First-principles data

B4CO4 (space group I-4, #82), at 5 GPa
functional: DFT (PBEsol)
lowest optical-branch frequency at the BZ center (negative for an imaginary mode): 482.0 1/cm
isotropic average of the lattice thermal conductivity tensor at 300 K: 180.8 W/(m K)
in-plane (⊥ c) lattice thermal conductivity at 300 K: 181.5 W/(m K)
κL along the c axis at 300 K: 179.4 W/(m K)
lattice thermal conductivity (κxx + κyy + κzz)/3 at 300 K with one isotope per element: 194.9 W/(m K)

delafossite CuLaO2 (space group R-3m, #166), -2.4% biaxial strain in the (0001) plane
functional: PET-OMAD-S (machine-learned potential)
lowest optical-branch frequency at the BZ center (negative for an imaginary mode): 119.5 1/cm

Cu4PtMg (space group F-43m, #216)
functional: EAM (force field)
lowest optical-branch frequency at the BZ center (negative for an imaginary mode): 67.85 1/cm

MoZrSe3Te (space group P3m1, #156)
functional: r2SCAN+rVV10
lowest optical-branch frequency at the BZ center (negative for an imaginary mode): 20.96 1/cm

Cd2Pb4S3Se3 (space group C2/m, #12)
functional: hybrid DFT (HSE06)
lowest optical-branch frequency at the BZ center (negative for an imaginary mode): -50.76 1/cm

LiCs2Sb (space group F-43m, #216)
functional: MACE-MPA-0 (machine-learned potential)
lowest optical-branch frequency at the BZ center (negative for an imaginary mode): 53.14 1/cm

Ga4PAs2Sb (space group I-4), -2% uniaxial strain along [110]
functional: DFT (r2SCAN)
lowest optical-branch frequency at the BZ center (negative for an imaginary mode): 78.07 1/cm

CuPdV2 (space group P4/mmm, #123)
functional: DFT (PBEsol)
lowest optical-branch frequency at the BZ center (negative for an imaginary mode): 115.8 1/cm
phonon contribution to the basal-plane electrical resistivity at 300 K: 21.13 micro-ohm cm
phonon-limited resistivity along the c axis at 300 K: 31.37 micro-ohm cm
electron-phonon coupling constant λ: 0.516
electronic mean free path ℓ at 300 K: 3.829 nm

CuRb4KO2Se (space group P4/mmm, #123)
functional: DFT (PBEsol)
lowest optical-branch frequency at the BZ center (negative for an imaginary mode): 31.73 1/cm

In2Ir2B (space group Immm, #71), at 3 GPa
functional: MACE-MPA-0 (machine-learned potential)
lowest optical-branch frequency at the BZ center (negative for an imaginary mode): 80.90 1/cm

Na3TeF (space group Pm-3m, #221)
functional: r2SCAN+D4
lowest optical-branch frequency at the BZ center (negative for an imaginary mode): 114.7 1/cm
average high-frequency dielectric constant: 3.711
zero-frequency electronic refractive index (directional average): 1.926
Δn (ne − no): 0.000

ZnPb3Se2Te2 (space group R-3m, #166)
functional: GFN1-xTB (tight binding)
lowest optical-branch frequency at the BZ center (negative for an imaginary mode): -28.96 1/cm

ZnCd5Te6 (space group P3m1, #156)
functional: DFT (r2SCAN)
lowest optical-branch frequency at the BZ center (negative for an imaginary mode): 19.08 1/cm
isotropic average of the lattice thermal conductivity tensor at 300 K: 3.906 W/(m K)
in-plane (⊥ c) lattice thermal conductivity at 300 K: 3.958 W/(m K)
lattice thermal conductivity (κxx + κyy + κzz)/3 at 300 K with one isotope per element: 3.965 W/(m K)

Sn5SSe3Te (space group R3m), +1.5% uniaxial strain along [0001]
functional: DFT (PBEsol)
lowest optical-branch frequency at the BZ center (negative for an imaginary mode): 24.86 1/cm

AuPtMg2Ba (space group I4mm, #107)
functional: MACE-MPA-0 (machine-learned potential)
lowest optical-branch frequency at the BZ center (negative for an imaginary mode): 66.91 1/cm

NbRh2Hg (space group I4/mmm), -2% biaxial strain in the (001) plane
functional: SevenNet-l3i5 (machine-learned potential)
lowest optical-branch frequency at the BZ center (negative for an imaginary mode): -73.66 1/cm